Computed values

compound  space group  case  functional  remark  result
Si  Fd$\bar{3}$m  interstitial arsenic atom at a pure-edge Lomer dislocation, Burgers vector 1/2⟨110⟩, line along ⟨110⟩, glide plane (001), core structure: 5/7 ring, one defect per 15.4 Å of line  HSE06 on r2SCAN geometries  not checked against measurements; the crystal between the cell's cores is strongly sheared  most stable charge state (at the core, Fermi level at mid-gap) -1 e; most stable charge state (in the bulk, Fermi level at mid-gap) 0.00 e; transition level above the bulk valence band (0/-1, at the core) 0.48 eV; transition level above the bulk valence band (+3/0, in the bulk) 0.36 eV; transition level above the bulk valence band (0/-1, in the bulk) 0.81 eV
SiC  F$\bar{4}$3m  O interstitial at the C-core Lomer dislocation, Burgers vector 1/2⟨110⟩, line along ⟨110⟩, glide plane (001), core structure: 5/7 ring, one defect per 12.3 Å of line  HSE06 on r2SCAN geometries  not checked against measurements; the crystal between the cell's cores is strongly sheared  most stable charge state (at the core, Fermi level at mid-gap) 0.00 e; most stable charge state (in the bulk, Fermi level at mid-gap) 0.00 e